compound  symmetry  case  method  remark  isotropic ⁶⁹Ga hyperfine coupling a [MHz]  axial ⁶⁹Ga hyperfine coupling b (A∥ = a + 2b) [MHz]
wurtzite gallium(III) nitride  P6₃mc  Be–vacancy defect pair (Be_{Ga}–v_{Ga}), charge -1, spin 3/2, about C1 symmetry, nucleus: Ga with 4 N at 1.93 to 1.96 Å, 4.75 Å from the atom with the most spin  DD-PBE0 on HSE06 geometries  the isotropic part lacks core polarization  -30.7  0.34